Calculated properties

| formula | symmetry | system | method | result |
|---|---|---|---|---|
| Tm2Ni2In | No. 65 | (010) face, NM calculation | r2SCAN | surface energy 1.31 J/m² |
| Zn3Ti2O7 | No. 36 | - | r2SCAN | volume 10.2 Å³ per atom |